Compound; Case; Functional; Minimum Ta-Cu distance [Å]; q_Bader(Ta solute) [e]; Change in grain boundary normal expansion with respect to the clean boundary [Å]
Ta at the Σ5(001) twist GB in fcc Cu; substitutional solute on the Cu site, 3.13 atoms nm⁻²; r2SCAN; 2.66; 1.22; 0.13